DFT results

Within DFT-r2SCAN, K2LiSb2Sc [Ibam] is found to have a formation energy of -0.87 eV per atom.

BeF5Sb [P21] was studied in r2SCAN+rVV10, where its net magnetic moment equals 0.00 μB per atom.